Simulation summary

We ran LC-ωPBE-D3(BJ)/SMD//B3LYP-D4 with no outer waters and a literature proton hydration energy on the aqueous-phase deprotonation reaction [Co(H3SiO4)(H2O)5]²⁺ → [Co(H3SiO4)(OH)(H2O)4]⁺ + H⁺ (ligand, in any protonation state: silicate) (remark: the same calculation in ωB97M-V/SMD missed its lab check; the method's mean absolute error on like measurements is 4.1 log units) and found that its pK_a at 25 °C is -0.2.

When the Langmuir–Hinshelwood step MoOCl3* + H* → MoOCl2* + HCl* on the (110) surface of Mo precovered with 10.7 H per nm² (surface cell area 1.12 nm²) is calculated with harmonic transition-state theory on RPBE//rev-vdW-DF2 (remark: it may split as it lands; the barrier may be too high, as the path starts above the reactants' lowest state; the path's real top is probably higher; only an estimate, as no saddle converged; may be too fast, as any rise to the separated fragments isn't counted), the common logarithm of the rate constant of the forward reaction in s⁻¹ per site, at 200 °C and unit coverages is -1.7, the common logarithm of the rate constant of the forward reaction in s⁻¹ per site, at 300 °C and unit coverages is 1.4 and the common logarithm of the rate constant of the forward reaction in s⁻¹ per site, at 400 °C and unit coverages is 3.6.

When a C atom (in C4H13N2OZr; bonded to 3 H and N; one of 4 alike) of the adsorbed product of the step O-Zr(NMe2)3* + H2O → O-Zr(NMe2)2(OH)* + HNMe2 (earlier: Zr(NMe2)4 binds at O-H and loses NMe2 as HNMe2) on hydroxyl-covered hexagonal La2O3(0001) bearing 10.0 OH groups per square nanometer (surface coverage 0.83 nm⁻²) is calculated with r2SCAN+rVV10 (remark: one of several forms of this termination; the surface is metastable, as it has a lower form; the product may have lower forms), the distance from C to its nearest bonded H neighbour is 1.09 Å, the largest bonded C–H distance is 1.10 Å, the r(C-N) is 1.45 Å and the height relative to the topmost heavy atom of the surface before adsorption is 3.7 Å.

We ran DFT-HSE06 on substitutional copper on the gallium site (CuGa) in ordered Ga0.75Al0.25P (No. 215) (chemically ordered alloy) and found that its shortest Cu–P bond length, q = 0 is 2.28 Å, its Cu dopant offset from the lattice site at q = 0 is 0.10 Å, its shortest Cu–P bond length, q = -2 is 2.29 Å and its Cu dopant offset from the lattice site at q = -2 is 0.00 Å.

We ran B3LYP-D4/C-PCM on the first intermediate in the aqueous cleavage of the Ti-N bond of Ti(OH)3-NHTi(OH)3 (a cluster model of the oxidised surface of a nitride of Ti) by HF2⁻ (3 further explicit waters, etchant at 1 mol/L, a path on which the metal first binds the new group; at this point: with the bond whole and a new group other than water on the metal) and found that its angle between the newly formed bond and the leaving-group bond is 144 °.

We ran rev-vdW-DF2 on the P adatom on Cu(100) (1.7 P atoms per nm², energetically preferred site) and found that its vertical offset of P above the highest atoms of the clean substrate is 1.36 Å, its closest phosphorus–copper contact distance is 2.26 Å and its q_Bader(P) is -0.30 e.

When a perfect crystal of fluorite NiSi2 (tension normal to (111) at 0 K, lateral lattice fixed, no shear, smallest cell so no slip is possible, tensile stress positive) is calculated with DFT-r2SCAN, the normal stress σ at a strain of 36% is 28.9 GPa, the normal stress σ at a strain of 39% is 29.1 GPa, the normal stress σ at a strain of 40.5% is 29.1 GPa, the normal stress σ at a strain of 41.25% is 29.1 GPa, the normal stress σ at a strain of 42% is 29.0 GPa and the normal stress σ at a strain of 45% is 28.6 GPa.

We ran DFT-HSE06 on the oxygen-vacancy–nitrogen complex near the interface of m-HfO2(001) grown on a-SiO2 (m-HfO2 side of interface 1, defect-interface separation 1.5 Å) (remark: one site in one model; a lower state of another sort isn't counted; not checked against measurements) and found that its passivation reaction energy (negative if exothermic) exchanging atoms with N2 molecules (Fermi level at mid-gap of monoclinic HfO2) is -0.52 eV and its passivation reaction energy (negative if exothermic) from NH3, releasing 3/2 H2 (Fermi level at mid-gap of monoclinic HfO2) is 0.60 eV.

When the band of the C-O stretch of CO bonded to Mo (the lower in wavenumber of 2 such; 4 modes per cell) at the reacting site after the step Mo(CO)6 → Mo(CO)5* + CO* on clean Al(111) surface (cell area 1.1 nm²) is calculated with rev-vdW-DF2 (remark: the product may have lower forms), the avg. bond length (stretching bonds) is 1.160 Å.

We ran PBEsol on HSE06 geometries on the complex formed by substitutional lanthanum on the zirconium site and substitutional lanthanum on the hafnium site (LaZr–LaHf) in ordered Hf0.5Zr0.5O2 (No. 7) (polar orthorhombic phase, Hf and Zr in alternate (001) planes, charge -1, spin 1/2, about C1 symmetry, nucleus: O with 1 Hf at 1.99 Å, 1 Zr at 2.15 Å, 1 O at 2.26 Å and 1 La at 2.57 Å, 2.26 Å from the atom with the most spin) (remark: this charge is never the stable one; the defect's images may have set the spin's place) and found that its ¹⁷O isotropic hyperfine coupling constant is -28.7 MHz, its ¹⁷O dipolar hyperfine coupling T (A∥ = a_iso + 2T) is -56.4 MHz, its ¹⁷O quadrupole coupling constant is -5.80 MHz and its atomic spin population (Voronoi partitioning) is 0.367 electrons.

When an Al atom (bonded to 3 O at 1.84 to 1.87 Å; 1.6 Å from the defect's centre; 3.6 Å into the amorphous Al2O3 from the electrode's outer plane) at an O vacancy (2.2 Å into the amorphous Al2O3 from the electrode's outer plane) in a stack of amorphous Al2O3 capacitor with TiN(001) electrodes is calculated with DFT-r2SCAN (remark: one small model of the interface; the stack has a lower, rebuilt form), the Al Bader charge (ground state) is 1.49 e and the number of extra electrons on the core-ionised atom in bands within approximately 1 eV of the Fermi level is 0.05.

We ran RPBE//rev-vdW-DF2 on the decomposition of WO2Cl2* to WO2Cl* + Cl* over silicon-terminated tetragonal WSi2(112) with preadsorbed oxygen (12.1 atoms/nm²) (surface cell area 1.24 nm²) (remark: the saddle has no imaginary mode on a rigid slab; the surface itself rearranges; the layer rearranges into a higher form than its reference, and a lower one may exist; may include a further rebuilding of the surface) and found that its transition-state energy relative to the gas-phase reactant is 2.16 eV and its ΔETS relative to the clean surface (gas-phase reference for both) is 3.14 eV.

When one Ne atom in amorphous La2Si2O7 (at one cell's lowest site, centred 2.39 Å from the nearest atom of the undisturbed glass, closest contact Ne to O 2.57 Å, at rest) is calculated with r2SCAN+rVV10 (remark: a learned potential made the glass), the q_Bader(Ne) is -0.04 e, the max. atomic displ. (host atoms) is 0.27 Å and the glass deformation energy E_def is 0.07 eV.

When an O atom (bonded to 4 In at 2.19 to 2.24 Å) in a-In–Ga–Zn–O with cation ratio In:Ga:Zn = 3:2:1 (quenched, defect-free, sample ID 7) is calculated with DFT-r2SCAN (remark: such values missed their lab check; a learned potential made the glass), the ¹⁷O quadrupolar coupling constant C_Q is 2.36 MHz and the EFG asymmetry parameter η is 0.66.

When V_O at the 180° (010) DW in polar o-phase HfO2 (Pca2_1) (with the tetragonal pattern reversed and the polar layers in register, which is locally Pbca, at -2% biaxial strain across the polar axis, charge +2, defect at (0.25, 0.75, 0.25) of the non-polar parent's cell, 3-fold O site, one defect per 52 Å² of wall) is calculated with LDA on r2SCAN+rVV10 geometries (remark: not checked against measurements; uncorrected for its images' field, which can attract the wall), the defect-to-DW binding energy (positive means attraction) is -0.005 eV and the abs(E_domain 1 − E_domain 2) of the defect is 0.001 eV.

We ran r2SCAN ΔSCF on r2SCAN+rVV10 geometries on an Al atom (bonded to C and 2 Cl, and to Ru of the surface) of intact adsorbed AlMeCl2 on H/Ru(0001) (1 ML, fcc hollow) (surface coverage 0.99 nm⁻²) (remark: its lab check passed, but had no case like this; its calibration, in a metal, may not carry over) and found that its Al 2p3/2 core-level binding energy (CLBE, Fermi-level reference, aligned to one measured peak) is 73.23 eV.

When the step MoF6* + SiCl3* → MoF5* + SiCl3F* on the Mo/Si-terminated (110) facet of tetragonal MoSi2 is calculated with optB88-vdW//rev-vdW-DF2 (remark: the same calculation in rev-vdW-DF2 missed its lab check; DFT didn't follow the whole path), the activation energy relative to the separately adsorbed reactants is 0.52 eV.

We ran HSE06-D3(BJ)//r2SCAN+rVV10 on the reaction O-W(NtBu)2(NMe2)* + H2O + H2O → O-W(NtBu)2(OH)* + HNMe2 + H2O (co-reactant's ligand exchange; following O-H* + W(NtBu)2(NMe2)2 → O-W(NtBu)2(NMe2)* + HNMe2; the grafted W is bonded to one O of the surface) on α-cristobalite SiO2(101) at a hydroxyl coverage of 4.9 nm⁻² (one OH per silanol Si) (1.63 nm² supercell) and found that its E_LUMO of the reacted slab vs. vacuum (any gas-phase product removed) is -1.54 eV.

When c-Si (Fd-3m) at a substitutional O doping level of 3.9×10²⁰ cm⁻³ (atomic fraction 0.781%) (periodically arranged neutral dopants, cell fixed to the undoped r2SCAN one, site point group mm2, spin-orbit interaction omitted) is calculated with LAK on r2SCAN geometries (remark: not checked against measurements; other states lie between the host-like edges), the theoretical doping-induced band gap change between the host-like band edges is 0.030 eV.

We ran BEEF-vdW on rev-vdW-DF2 geometries on an ordered monolayer of the carboxylic acid C3H6O2 (R-COOH → RCOO* + ½ H2, R = ethyl) on bare Ni(111) surface (3.85 × 10¹⁴ molecules/cm², 1 per cell) (remark: this kind of calculation missed its lab check; such changes were mostly too negative) and found that its work function shift relative to the uncoated surface is -1.22 eV.

We ran DFT-r2SCAN on Ge solute atom at the [001] symmetric tilt Σ5 (210) grain boundary in face-centred cubic Rh (solute coverage of one atom per 0.81 nm²) (remark: this method missed its lab check) and found that its segregation energy at the most stable site, relative to a substitutional site in bulk Rh (negative = favorable segregation) is -0.84 eV.

When an O atom (neighbours Zn at 2.02 Å (which has 4 O), In at 2.07 Å (6 O), Zn at 2.10 Å (5 O), In at 2.12 Å (5 O)) in amorphous InGaZnO4 cooled from the melt at 3 K/ps (quenched, defect-free, sample ID 6, 1 eV broadening applied, energy calibrant: measured ZnO peak) is calculated with r2SCAN with half a core hole (remark: such values missed their lab check; a learned potential made the glass), the O K-edge absorption onset at a cross section of 0.25 Mb is 531.31 eV, the normalized first moment of the O K-edge XAS spectrum over 528–548 eV is 539.17 eV, the oxygen K-edge absorption peak energy (1st of 4 peaks) is 534.0 eV, the O K-edge photoabsorption peak location (no. 2 of 4) is 536.0 eV, the O K-edge absorption peak energy (3rd of 4 peaks) is 541.8 eV and the energy of the 4th of 4 peaks in the oxygen K-edge X-ray absorption spectrum is 543.9 eV.

When an O atom (bonded to 2 In and 1 Ga; to 3 In and 1 Ga without the defect; 3.46 Å from the defect) at an O vacancy holding one H (charge -1; as H on metal; the missing O was bonded to 2 In and 1 Ga; nearest metals Ga at 1.5 Å, In at 2.0 Å, In at 2.6 Å, In at 3.2 Å and Ga at 3.2 Å) in amorphous oxide of In and Ga in the atomic ratio 2:1 is calculated with LAK on r2SCAN geometries (remark: such values missed their lab check; a learned potential made the glass; it may ionize in a larger cell; metals trap two of the electrons, and in HSE06 such forms are almost never as stable as charge +1), the ¹⁷O quadrupolar coupling constant C_Q is 3.37 MHz.

We ran HSE06 on r2SCAN+rVV10 geometries on layered hexagonal (held flat) Al0.75Sc0.25N with Mg on 8.33% of the cation sites and Zr on 8.33% of the cation sites (stress-free, one quasi-random Al28Sc12Zr4Mg4N48 cell) (remark: not checked against measurements) and found that its ΔE vs. wurtzite (B4) is 48.0 meV per formula unit.

We ran ωB97M-V//r2SCAN+rVV10 on aniline adsorbed on a free monolayer of MoSe2 (coverage 0.66 per nm², intact) (remark: not checked against measurements) and found that its adsorbate binding energy Eb (more negative = stronger binding) is -0.74 eV.

When polar orthorhombic (Pca21) HfO2 with Sr on 3.12% of the cation sites and Mo on 3.12% of the cation sites (stress-free, one quasi-random Hf30SrMoO64 cell, uniform polarization reversal with the polar and spacer layers swapping roles) is calculated with DFT-r2SCAN (remark: the same calculation in r2SCAN+rVV10 missed its lab check; another path to the same state is lower; real films switch at far lower fields), the intrinsic Ec from the steepest slope of the path (forward) is 17.4 MV/cm and the backward intrinsic coercive field (maximum-slope estimate from the switching path) is 9.6 MV/cm.

We ran harmonic transition-state theory on rev-vdW-DF2 on the elementary step SiBr3N(CH3)2* → SiBr2N(CH3)2* + Br* on the Si-terminated (210) surface of HfSi (cell with b < c < a) (remark: this method missed its lab check on barriers; a bond is so stretched that an adsorbate may be little more than its pieces; the saddle is mainly another motion than the bond's breaking) and found that its 300 °C reverse rate constant per site at unit coverages, log10(k/s⁻¹) is -4.9.

When the aqueous cleavage of the Si-H bond of Si(OSiH3)2(SiH3)-H (a cluster model of silicon's native oxide) by water (helped by H3PO4) (3 further explicit waters, etchant at 1 mol/L, associative path) is calculated with ωB97M-V/C-PCM//B3LYP-D4 (remark: this method missed its lab check), the activation free energy at 25 °C (largest rise from the reactants or any earlier minimum) is 106.8 kJ mol⁻¹ and the log10(k_Eyring/s⁻¹) per bond at 25 °C with 1 mol/L etchant is -5.9.

When the reaction SiCl4(g) → SiCl3* + Cl* (dissociative adsorption) at two top atoms that face each other across a trough (bare Si and bare Si) on otherwise H-covered Si(110) (1.25 nm² cell) is calculated with r2SCAN+rVV10 (remark: this method missed its lab check on barriers), the activation energy from the adsorbed state is 0.66 eV, the relative energy of the transition state (zero = separated reactants) is 0.34 eV, the reverse activation barrier Ea(rev) is 2.55 eV and the overall reaction barrier, maximum energy rise from any state to a subsequent state is 0.66 eV.

We ran DFT-HSE06 on wurtzite GaN co-doped with Be (25% of cation sites) and Zr (25% of cation sites) (zero stress, one Ga24Be12Zr12N48 special quasirandom structure (SQS), single-domain) (remark: not checked against measurements) and found that its C11 is 247 GPa, its C12 is 121 GPa, its C13 is 110 GPa, its C33 is 252 GPa and its C44 is 87 GPa.

When hexagonal AlN (P63mc) with Sn substituting for 2.78% of the Al atoms (1.3×10²¹ cm⁻³) (neutral dopants in a periodic supercell, undoped r2SCAN lattice parameters, without SOC) is calculated with LAK on r2SCAN geometries (remark: not checked against measurements), the M_tot per dopant is 1 Bohr magnetons, the local magnetization on Sn is 0.19 Bohr magnetons and the spin magnetic moment on the atoms coordinating Sn is 0.47 Bohr magnetons.

When parallel (P) GaSe-type AlSe on HfSe2, stacked AbC AbbA from bottom to top (atomic planes listed from the bottom, A/B/C for anions, layers strained to share one in-plane unit cell) is calculated with DFT (LDA) (remark: not checked against measurements), the theoretical VBM–CBM gap is 0.33 eV.